First-principles data

V2Co3Cu3 in C2/m, -1.5% uniaxial strain along [001]; PBEsol; calculated electronic band gap 0.0 eV
trigonal As5Ga6P in P3m1, trigonal; SCAN; calculated electronic band gap 1.1 eV
hexagonal HfSeTe in P63mc, hexagonal; r2SCAN+rVV10; calculated electronic band gap 0.3 eV
cubic Br6Cs2Se in Fm-3m, cubic, +2.4% [111] uniaxial strain; PBE+D3; calculated electronic band gap 1.7 eV
orthorhombic HfWO5 (hafnium tungsten oxide) in Pmn21, orthorhombic; RPBE; calculated electronic band gap 0.9 eV
tetragonal HfZr3Se8 (hafnium zirconium selenide) in P-4m2, tetragonal, 1 GPa; GFN1-xTB (tight binding); calculated electronic band gap 0.5 eV
orthorhombic O6Si2Sn in C222, orthorhombic; PBE; calculated electronic band gap 3.3 eV
InGaPSb in R3m, on the lattice of InGaAsSb; HSE06; calculated electronic band gap 0.4 eV
trigonal Cd2O5Sb2 in P-3m1, trigonal; PBEsol; calculated electronic band gap 0.0 eV
tetragonal CaO2 (calcium oxide) in I4/mmm, tetragonal, in the SrO2 lattice; PBE0; calculated electronic band gap 5.3 eV
orthorhombic HfO2 (hafnium oxide) in Pbca, orthorhombic; PBEsol; calculated electronic band gap 4.4 eV; vs lab value: HfO2 (monoclinic, P21/c): band gap 5.7 eV
cubic perovskite O3SnSr; GW (G0W0@PBE); calculated electronic band gap 3.1 eV; vs lab value: O3SnSr (perovskite, Pnma): optical gap 4.06 eV